DFT results

Task: estimate the DFT-LDA result for a sheet of AsSe2 in C2/m (3 layers).
Answer: ionization potential 5.0 eV

Q: What does r2SCAN+D4 give for the (001) surface of tetragonal LiCl (lithium chloride) in P4$_2$/mnm (11.8 Å film)?
A: The ionization potential is 7.7 eV.

Q: What does HLE17 give for the corundum-type indium(III) oxide(0001) surface in R$\bar{3}$c (4.9 Å film)?
A: The ionization potential is 6.9 eV.
As measured, In2O3 (Ia-3) has an ionisation energy of 8.15 eV.

Q: What does DFT-LDA give for a two-dimensional (2D) nanosheet of monoclinic Mo$_2$SeS$_3$ in Pm (2 layers) (remark: doubtful)?
A: The ionization potential is 6.0 eV.

Q: What does r2SCAN+D3(BJ) give for the double perovskite MgLa$_2$ZrO$_6$(010) surface (8.6 Å film)?
A: The ionization potential is 5.8 eV.

Task: estimate the DFT (PBEsol) result for the orthorhombic Si$_2$CGe(100) surface in Fmm2 (7.0 Å film).
Answer: ionization potential 5.0 eV

Q: What does hybrid DFT (HSE06) give for the orthorhombic Sr$_2$Sn(001) surface in Pnma (10.0 Å film)?
A: The ionization potential is 2.7 eV.

Task: estimate the r2SCAN+SOC result for the tetragonal Li$_2$SrSnSe$_4$(100) surface in I$\bar{4}$2m (3.5 Å film).
Answer: ionization potential 6.1 eV

Task: estimate the DFT (r2SCAN) result for the (001) surface of KAuI4 in P21/c (20.3 Å film).
Answer: ionization potential 5.7 eV

Q: What does HSEsol give for the (001) surface of tetragonal InAs (indium(III) arsenide) in P4$_2$/mnm (10.8 Å film)?
A: The ionization potential is 5.2 eV.
Measurements on InAs (F-43m) find an ionisation energy of 5.3 eV (photoemission threshold).

Q: What does r2SCAN+rVV10 give for a two-dimensional (2D) nanosheet of rhombohedral Ge$_2$O$_3$ in R$\bar{3}$ (1 layer)?
A: The ionization potential is 6.3 eV.

Q: What does TASK give for the monoclinic Y$_2$Sc$_5$N$_7$(100) surface in C2/m (10.2 Å film)?
A: The ionization potential is 2.4 eV.

Q: What does hybrid DFT (HSE06) give for the orthorhombic Ag$_2$BiSbSe$_4$(110) surface in Imma (8.6 Å film)?
A: The ionization potential is 4.7 eV.

Q: What does WC give for a (100) surface slab of MgBiS$_2$Br (about 13 Å thick (on the ordered crystal's own axes), with La for the outermost Bi)?
A: The ionization potential is 3.5 eV.

Q: What does BLYP+D3 give for the orthorhombic Cd$_2$STe(100) surface in Pmn2$_1$ (8.7 Å film)?
A: The ionization potential is 5.3 eV.

Task: estimate the DFT (r2SCAN) result for the tetragonal Hg$_2$ZnSTe$_2$(100) surface in I$\bar{4}$m2 (10.9 Å film).
Answer: ionization potential 5.2 eV

Task: estimate the PBEsol+D3(BJ) result for the (11-20) surface of Rb4SSe in R-3m (8.3 Å film).
Answer: ionization potential 3.4 eV

Q: What does TASK give for the (100) surface of In3Ga2PSb4 in Imm2 (8.8 Å film)?
A: The ionization potential is 4.7 eV.

Q: What does DFT (PBEsol) give for the (11-20) surface of MgO in P63mc (8.1 Å film)?
A: The ionization potential is 5.6 eV.
When MgO (Fm-3m) is measured, the ionisation energy is 9.1 eV (UPS).

Task: estimate the WC result for the tetragonal Na$_3$BrI$_2$(110) surface in I4/mmm (12.6 Å film).
Answer: ionization potential 6.1 eV

Q: What does DFT (r2SCAN) give for the (010) surface of Rb2CdZn2S4 in C2/m (3.9 Å film)?
A: The ionization potential is 4.6 eV.

Task: estimate the DFT-LDA result for the (10$\bar{1}$1) surface of trigonal Ca$_3$N$_2$ (calcium nitride) in P$\bar{3}$m1 (8.9 Å film).
Answer: ionization potential 2.6 eV

Q: What does DFT (PBEsol) give for the (100) surface of ScTaO4 in Pmn21 (7.8 Å film)?
A: The ionization potential is 7.4 eV.

Task: estimate the v2-sregTM result for a two-dimensional (2D) nanosheet of orthorhombic AuAsTe in Pca2$_1$ (2 layers).
Answer: ionization potential 4.8 eV